First-principles data

At the r²SCAN with independent particles and HSE06's gap level, orthorhombic Ag1 S1 Tl1 (Cmcm) (gap: HSE06, wavelength: 589, thickness: 500) shows a variation of the optical absorption onset with polarisation of 0.44 eV, an abs. coeff. (589 nm) of 4.87 per μm, a photovoltaic efficiency limit for an absorber thickness of 500 nm of 22.9 % and an electronic contribution to the relative permittivity at the independent-particle level of 8.94. At the r²SCAN with independent particles and G0W0's gap level, orthorhombic Al1 Lu1 O3 (Pnma) (gap: G0W0, wavelength: 589, thickness: 500) shows a variation of the optical absorption onset with polarisation of 0.04 eV, an abs. coeff. (589 nm) of 0.00 per μm, an electronic contribution to the relative permittivity at the independent-particle level of 3.50 and an Abbe's number of 78.7. At the r²SCAN with independent particles and G0W0's gap level, monoclinic H1 Na1 S1 (P21/m) (gap: G0W0, wavelength: 589, thickness: 500) shows a variation of the optical absorption onset with polarisation of 0.94 eV, an abs. coeff. (589 nm) of 0.00 per μm, an electronic contribution to the relative permittivity at the independent-particle level of 2.94 and an Abbe's number of 37.3. At the r²SCAN+rVV10 with independent particles and G0W0's gap level, tetragonal Br4 Cs2 I2 Sn1 (I4/mmm) (gap: G0W0, wavelength: 450, thickness: 500) shows a variation of the optical absorption onset with polarisation of 0.06 eV, an abs. coeff. (450 nm) of 0.03 per μm, a photovoltaic efficiency limit for an absorber thickness of 500 nm of 3.6 % and an electronic contribution to the relative permittivity at the independent-particle level of 3.58. According to r²SCAN with independent particles and HSE06's gap, RbNaCu6S4 (P-1) (gap: HSE06, wavelength: 589, thickness: 500) has a variation of the optical absorption onset with polarisation of 0.43 eV, an abs. coeff. (589 nm) of 2.10 per μm, a photovoltaic efficiency limit for an absorber thickness of 500 nm of 26.9 % and an electronic contribution to the relative permittivity at the independent-particle level of 6.93. According to r²SCAN with independent particles and HSE06's gap, orthorhombic K1 N7 P4 (Pnma) (gap: HSE06, wavelength: 589, thickness: 500) has a variation of the optical absorption onset with polarisation of 0.32 eV, an abs. coeff. (589 nm) of 0.00 per μm, an electronic contribution to the relative permittivity at the independent-particle level of 3.74 and an Abbe's number of 47.5. At the r²SCAN with independent particles and G0W0's gap level, Li4ZrTiO6 (C2) (gap: G0W0, wavelength: 589, thickness: 500) shows a variation of the optical absorption onset with polarisation of 0.07 eV, an abs. coeff. (589 nm) of 0.00 per μm, an electronic contribution to the relative permittivity at the independent-particle level of 3.86 and an Abbe's number of 37.2. At the r²SCAN+rVV10 with independent particles and HSE06's gap level, vacancy-ordered double perovskite Rb2HfBr6 (Fm-3m) (gap: HSE06, wavelength: 589, thickness: 500) shows a variation of the optical absorption onset with polarisation of 0.00 eV, an abs. coeff. (589 nm) of 0.00 per μm, an electronic contribution to the relative permittivity at the independent-particle level of 3.53 and an Abbe's number of 21.9. At the r²SCAN with independent particles and G0W0's gap level, Ba2ZnAs2 (Ibam) (gap: G0W0, wavelength: 589, thickness: 500) shows a variation of the optical absorption onset with polarisation of 0.11 eV, an abs. coeff. (589 nm) of 5.12 per μm, a photovoltaic efficiency limit for an absorber thickness of 500 nm of 25.7 % and an electronic contribution to the relative permittivity at the independent-particle level of 8.67. According to r²SCAN with independent particles and HSE06's gap, RbLi2P (Pmmn) (gap: HSE06, wavelength: 589, thickness: 500) has a variation of the optical absorption onset with polarisation of 0.35 eV, an abs. coeff. (589 nm) of 1.03 per μm, a photovoltaic efficiency limit for an absorber thickness of 500 nm of 17.7 % and an electronic contribution to the relative permittivity at the independent-particle level of 5.24. At the r²SCAN+rVV10 with independent particles and HSE06's gap level, hexagonal Ba1 Na1 P1 (P-62m) (gap: HSE06, wavelength: 589, thickness: 500) shows a variation of the optical absorption onset with polarisation of 0.42 eV, an abs. coeff. (589 nm) of 4.47 per μm, a photovoltaic efficiency limit for an absorber thickness of 500 nm of 26.6 % and an electronic contribution to the relative permittivity at the independent-particle level of 7.28. According to r²SCAN with independent particles and HSE06's gap, tetragonal Ba1 H3 Na1 (I4/mcm) (gap: HSE06, wavelength: 589, thickness: 500) has a variation of the optical absorption onset with polarisation of 0.26 eV, an abs. coeff. (589 nm) of 0.00 per μm, an electronic contribution to the relative permittivity at the independent-particle level of 3.73 and an Abbe's number of 14.9. At the r²SCAN with independent particles and HSE06's gap level, RbLaO2 (R-3m) (gap: HSE06, wavelength: 589, thickness: 500) shows a variation of the optical absorption onset with polarisation of 0.20 eV, an abs. coeff. (589 nm) of 0.00 per μm, an electronic contribution to the relative permittivity at the independent-particle level of 3.42 and an Abbe's number of 36.4. At the r²SCAN with independent particles and HSE06's gap level, tetragonal Mg1 O4 Tl2 (P4122) (gap: HSE06, wavelength: 808, thickness: 500) shows a variation of the optical absorption onset with polarisation of 0.02 eV, an abs. coeff. (808 nm) of 0.53 per μm, a photovoltaic efficiency limit for an absorber thickness of 500 nm of 22.2 % and an electronic contribution to the relative permittivity at the independent-particle level of 5.52.